Formula  System  Theory  Remark  Result
S substituting for Ru at the Σ5 (210)[001] symmetric tilt grain boundary in RuAl with the CsCl structure  areal solute density 1/1.19 nm⁻²  RPBE  not checked against measurements  ΔW_sep per solute atom (Rice-Wang), solute at the most stable site of either fracture surface, negative for embrittlement -1.26 eV
interstitial O at the coincidence interface of Si-terminated CoSi2(111) with β-Si3N4(0001)  area per solute 0.49 nm², supercell with 4:1 surface cells, rotation angle 0°, in-plane strains in Si3N4 of -1.2% and -1.2%  PBEsol  the same calculation in r2SCAN missed its lab check; an idealized interface, with no sites tried inside the Si3N4; the fracture surfaces are metastable; includes a transfer of charge that parted faces wouldn't have  Rice-Wang embrittlement energy per solute atom, signed negative for embrittlers and positive for cohesion enhancers, solute ending up on the Si3N4 fracture surface 1.99 eV
C at the coincidence-site interface formed by Ru(0001) and WC-structure TaN(0001) with N termination  area per solute 1.01 nm², supercell with 16:13 surface cells, rotation angle 13.9°, in-plane strains in TaN of 2.2% and 2.2%  RPBE  the same calculation in r2SCAN missed its lab check; an idealized interface, with no sites tried inside the TaN; the fracture surfaces are metastable  Rice-Wang strengthening energy per solute atom (positive = strengthening, negative = embrittling), solute remaining on the Ru surface -1.00 eV
O segregated at the Σ3 (111)[1-10] symmetric tilt grain boundary in fcc Cu  areal solute density 1/0.66 nm⁻²  PBEsol  only its sign in r2SCAN was checked against measurements  ΔW_sep per solute atom (Rice-Wang), solute at the most stable site of either fracture surface, negative for embrittlement -1.93 eV
Th at the coincidence interface of Ir(111) with Ta-terminated WC-type TaN(0001)  one solute atom per 1.02 nm², matched at 16:13 surface cells, rotated by 13.9°, TaN strained by 2.7% and 2.7%  r²SCAN  this method missed its lab check; an idealized interface, with no sites tried inside the TaN; the host has moments that may be an artifact; the conductor would break within itself first  Rice-Wang embrittlement energy per solute atom, signed negative for embrittlers and positive for cohesion enhancers, solute ending up on the TaN fracture surface -1.09 eV; ΔW_sep (solute on the TaN fracture surface) -0.17 J/m²
interstitial C at the coincidence interface of Al3Sc(111) with Si-terminated 3C-SiC(111)  area per solute 1.16 nm², supercell with 4:13 surface cells, rotation angle 13.9°, in-plane strains in SiC of 4.1% and 4.1%  r²SCAN  this method missed its lab check; an idealized interface, with no sites tried inside the SiC; the conductor would break within itself first; includes a transfer of charge that parted faces wouldn't have  Rice-Wang embrittlement energy per solute atom, signed negative for embrittlers and positive for cohesion enhancers, solute ending up on the SiC fracture surface 1.03 eV; ΔW_sep (solute on the SiC fracture surface) 0.14 J/m²
P substituting for Ru at the RuAl(110)/Ta-terminated WC-type TaN(0001) coincidence interface  area per solute 1.51 nm², supercell with 6:10 surface cells, rotation angle 24.7°, in-plane strains in TaN of 1.6% and -0.5%  PBEsol  the same calculation in r2SCAN missed its lab check; an idealized interface, with no sites tried inside the TaN; a lower, rearranged form isn't counted; the conductor would break within itself first  Rice-Wang embrittlement energy per solute atom, signed negative for embrittlers and positive for cohesion enhancers, solute ending up on the RuAl fracture surface -1.10 eV
Cu-site Mn at the symmetric tilt grain boundary with (112) boundary plane and [1-10] tilt axis in θ-CuAl2  areal solute density 1/0.83 nm⁻²  PBEsol  not checked against measurements; the fracture surfaces are metastable  ΔW_sep per solute atom (Rice-Wang), solute at the most stable site of either fracture surface, negative for embrittlement 0.58 eV
Re at the Mo(110)/β-Si3N4(0001) coincidence interface  area per solute 1.05 nm², supercell with 15:2 surface cells, rotation angle 19.5°, in-plane strains in Si3N4 of 3.6% and 1.5%  PBEsol  the same calculation in r2SCAN missed its lab check; an idealized interface, with no sites tried inside the Si3N4; the fracture surfaces are metastable  Rice-Wang strengthening energy per solute atom (positive = strengthening, negative = embrittling), solute remaining on the Mo surface 0.42 eV
interstitial O at the MoSi2(110)/TaN(0001) coincidence interface (tetragonal MoSi2, Ta-terminated WC-type TaN)  area per solute 0.71 nm², supercell with 4:9 surface cells, rotation angle 0.1°, in-plane strains in TaN of 2.8% and 2.5%  r²SCAN  this method missed its lab check; an idealized interface, with no sites tried inside the TaN; the host has moments that may be an artifact; the conductor would break within itself first  Rice-Wang embrittlement energy per solute atom, signed negative for embrittlers and positive for cohesion enhancers, solute ending up on the MoSi2 fracture surface -0.35 eV; ΔW_sep (solute on the MoSi2 fracture surface) -0.08 J/m²
Mg substituting for Si at the Σ11 (113)[1-10] symmetric tilt grain boundary in fluorite CoSi2  one solute atom per 0.94 nm²  PBEsol  not checked against measurements; the fracture surfaces are metastable  ΔW_sep per solute atom (Rice-Wang), solute at the most stable site of either fracture surface, negative for embrittlement -1.61 eV
S substituting for Al at the Σ5 (310)[001] symmetric tilt grain boundary in NiAl with the CsCl structure  areal solute density 1/0.78 nm⁻²  RPBE  not checked against measurements; a lower, rearranged form isn't counted  ΔW_sep per solute atom (Rice-Wang), solute at the most stable site of either fracture surface, negative for embrittlement -1.58 eV
interstitial N at the coincidence interface of B20 CoSi(001) with Ta-terminated WC-type TaN(0001)  area per solute 1.54 nm², supercell with 8:21 surface cells, rotation angle 0°, in-plane strains in TaN of -0.5% and -1.5%  r²SCAN  this method missed its lab check; an idealized interface, with no sites tried inside the TaN; the host has moments that may be an artifact; the interface was relaxed in a higher electronic state; the conductor would break within itself first  Rice-Wang embrittlement energy per solute atom, signed negative for embrittlers and positive for cohesion enhancers, solute ending up on the TaN fracture surface -1.83 eV; ΔW_sep (solute on the TaN fracture surface) -0.19 J/m²
Al substituting for Si at the coincidence interface of B20 CoSi(001) with Ti-terminated TiN(111)  one solute atom per 1.15 nm², matched at 6:15 surface cells, rotated by 0°, TiN strained by 1.5% and -2.4%  PBEsol  the same calculation in r2SCAN missed its lab check; an idealized interface, with no sites tried inside the TiN; the interface was relaxed in a higher electronic state; the conductor would break within itself first  Rice-Wang embrittlement energy per solute atom, signed negative for embrittlers and positive for cohesion enhancers, solute ending up on the CoSi fracture surface 0.18 eV
Cl substituting for Mo at the (103)[010] symmetric tilt grain boundary in C11b MoSi2  one solute atom per 0.99 nm²  PBEsol  not checked against measurements  change in Griffith work of interfacial separation per solute atom (Rice-Wang, negative if embrittling), solute kept at the site where cleavage finds it -5.22 eV
chlorine at the coincidence-lattice interface of rhodium (111) with the titanium-terminated (111) face of TiN  area per solute 1.00 nm², supercell with 16:13 surface cells, rotation angle 13.9°, in-plane strains in TiN of -0.4% and -0.4%  PBEsol  the same calculation in r2SCAN missed its lab check; an idealized interface, with no sites tried inside the TiN; the conductor would break within itself first  Rice-Wang embrittlement energy per solute atom, signed negative for embrittlers and positive for cohesion enhancers, solute ending up on the TiN fracture surface -5.65 eV
Mg solute atom at the [1-10]-axis Σ11 symmetric tilt CSL boundary on the (113) plane of fcc Rh  areal solute density 1/0.84 nm⁻²  RPBE  only its sign in r2SCAN was checked against measurements  change in Griffith work of interfacial separation per solute atom (Rice-Wang, negative if embrittling), solute kept at the site where cleavage finds it -0.47 eV
manganese at the Σ7 (21-30)[0001] symmetric tilt grain boundary in hcp ruthenium  areal solute density 1/0.61 nm⁻²  r²SCAN  only its sign was checked against measurements; the host has moments that may be an artifact  ΔW_sep per solute atom (Rice-Wang), solute at the most stable site of either fracture surface, negative for embrittlement -0.46 eV; ΔW_sep per unit area with the solute on its preferred fracture surface, at the most stable site -0.12 J/m²
P substituting for W at the coincidence interface of tetragonal WSi2(110) with Si-terminated 3C-SiC(111)  area per solute 0.71 nm², supercell with 4:9 surface cells, rotation angle 0.2°, in-plane strains in SiC of -1.7% and -2.5%  RPBE  the same calculation in r2SCAN missed its lab check; an idealized interface, with no sites tried inside the SiC; includes a transfer of charge that parted faces wouldn't have  Rice-Wang embrittlement energy per solute atom, signed negative for embrittlers and positive for cohesion enhancers, solute ending up on the SiC fracture surface -3.46 eV
H solute atom in the Σ9 (221)/[1-10] symmetric tilt GB of face-centred cubic Ir  areal solute density 1/0.89 nm⁻²  PBEsol  only its sign in r2SCAN was checked against measurements  ΔW_sep per solute atom (Rice-Wang), solute at the most stable site of either fracture surface, negative for embrittlement -0.77 eV
interstitial C at the coincidence interface of C54 TiSi2(001) with Ta-terminated WC-type TaN(0001)  solute coverage of one atom per 1.38 nm², surface unit cells matched 7:19, relative rotation 4.2°, -1.2% and -1.8% strain on TaN, a < b < c setting  r²SCAN  this method missed its lab check; an idealized interface, with no sites tried inside the TaN; the host has moments that may be an artifact; the conductor would break within itself first  Rice-Wang embrittlement energy per solute atom, signed negative for embrittlers and positive for cohesion enhancers, solute ending up on the TaN fracture surface -0.10 eV; ΔW_sep (solute on the TaN fracture surface) -0.01 J/m²
interstitial H atom at the commensurate interface between the Si-terminated (111) surfaces of NiSi2 and 3C-SiC  area per solute 1.13 nm², supercell with 9:13 surface cells, rotation angle 13.9°, in-plane strains in SiC of 2.9% and 2.9%  r²SCAN  this method missed its lab check; an idealized interface, with no sites tried inside the SiC; the conductor would break within itself first  Rice-Wang embrittlement energy per solute atom, signed negative for embrittlers and positive for cohesion enhancers, solute ending up on the NiSi2 fracture surface -0.82 eV; ΔW_sep (solute on the NiSi2 fracture surface) -0.12 J/m²
oxygen interstitial at the Σ5 (310)[001] symmetric tilt GB in IrAl (CsCl structure type)  areal solute density 1/0.85 nm⁻²  RPBE  not checked against measurements  change in Griffith work of interfacial separation per solute atom (Rice-Wang, negative if embrittling), solute kept at the site where cleavage finds it -0.22 eV
O at the Rh(111)/TaN(0001) coincidence interface with N-terminated WC-type TaN  area per solute 1.00 nm², supercell with 16:13 surface cells, rotation angle 13.9°, in-plane strains in TaN of 1.5% and 1.5%  RPBE  the same calculation in r2SCAN missed its lab check; an idealized interface, with no sites tried inside the TaN; the fracture surfaces are metastable  Rice-Wang embrittlement energy per solute atom, signed negative for embrittlers and positive for cohesion enhancers, solute ending up on the TaN fracture surface -3.50 eV
Cl substituting for Sc at the Al3Sc(111)/N-terminated WC-type TaN(0001) coincidence interface  area per solute 0.87 nm², supercell with 1:4 surface cells, rotation angle 0°, in-plane strains in TaN of -1.6% and -1.6%  PBEsol  the same calculation in r2SCAN missed its lab check; an idealized interface, with no sites tried inside the TaN; the conductor would break within itself first; the fracture surfaces are metastable  Rice-Wang embrittlement energy per solute atom, signed negative for embrittlers and positive for cohesion enhancers, solute ending up on the Al3Sc fracture surface -1.77 eV
B segregated to the coincidence interface between Mo(110) and N-terminated wurtzite AlN(000-1)  area per solute 0.84 nm², supercell with 6:5 surface cells, rotation angle 19.5°, in-plane strains in AlN of 1.4% and -0.6%  r²SCAN  this method missed its lab check; an idealized interface, with no sites tried inside the AlN; includes a transfer of charge that parted faces wouldn't have  Rice-Wang embrittlement energy per solute atom, signed negative for embrittlers and positive for cohesion enhancers, solute ending up on the AlN fracture surface -3.84 eV; ΔW_sep (solute on the AlN fracture surface) -0.73 J/m²
Cl at the Cu(111)/α-Al2O3(0001) coincidence interface with Al-terminated α-Al2O3  area per solute 0.72 nm², supercell with 13:4 surface cells, rotation angle 13.9°, in-plane strains in Al2O3 of -4.2% and -4.2%  PBEsol  the same calculation in r2SCAN missed its lab check; an idealized interface, with no sites tried inside the Al2O3; the cell's two interfaces act on each other across the thin layer; the fracture surfaces are metastable  Rice-Wang strengthening energy per solute atom (positive = strengthening, negative = embrittling), solute remaining on the Cu surface -3.70 eV
interstitial C at the coincidence interface of NiAl(110) with bcc Ta(110)  one solute atom per 0.70 nm², matched at 2:3 surface cells, rotated by 0°, Ta strained by 0.1% and 0.1%  r²SCAN  this method missed its lab check; an idealized interface, with no sites tried inside the Ta; the conductor would break within itself first  Rice-Wang embrittlement energy per solute atom, signed negative for embrittlers and positive for cohesion enhancers, solute ending up on the NiAl fracture surface 1.54 eV; ΔW_sep (solute on the NiAl fracture surface) 0.35 J/m²
Cl in place of Al at the Σ11 (113)[1-10] symmetric tilt boundary of an L1_2 Al3Sc bicrystal  areal solute density 1/1.11 nm⁻²  r²SCAN  not checked against measurements  ΔW_sep per solute atom (Rice-Wang), solute at the most stable site of either fracture surface, negative for embrittlement -2.49 eV; ΔW_sep per unit area with the solute on its preferred fracture surface, at the most stable site -0.36 J/m²; fracture-surface segregation energy, lowest over the sites of both surfaces, relative to substitutional solute in bulk Al3Sc (negative = attractive) -4.02 eV
Ru segregated to the coincidence interface between Cu(111) and N-terminated wurtzite AlN(000-1)  area per solute 0.72 nm², supercell with 13:9 surface cells, rotation angle 13.9°, in-plane strains in AlN of -2.2% and -2.2%  PBEsol  the same calculation in r2SCAN missed its lab check; an idealized interface, with no sites tried inside the AlN; the fracture surfaces are metastable; a lower, rearranged form isn't counted; the conductor would break within itself first; includes a transfer of charge that parted faces wouldn't have  Rice-Wang embrittlement energy per solute atom, signed negative for embrittlers and positive for cohesion enhancers, solute ending up on the AlN fracture surface -1.23 eV
S substituting for Ti at the (131) twin boundary in C54 TiSi2  one solute atom per 0.73 nm², with a the shortest axis and c the longest  RPBE  not checked against measurements  change in Griffith work of interfacial separation per solute atom (Rice-Wang, negative if embrittling), solute kept at the site where cleavage finds it -2.79 eV
interstitial O at the coincidence interface of B20 CoSi(001) with Ru(0001)  solute coverage 1 atom per 0.96 nm², 5:15 coincidence cell, 11.6° rotation, Ru strained 2.5% and -1.4%  r²SCAN  this method missed its lab check; an idealized interface, with no sites tried inside the Ru; may not be fully relaxed; the host has moments that may be an artifact; the interface was relaxed in a higher electronic state; the conductor would break within itself first  Rice-Wang strengthening energy per solute atom (positive = strengthening, negative = embrittling), solute remaining on the Ru surface -2.36 eV; ΔW_sep (solute on the Ru fracture surface) -0.39 J/m²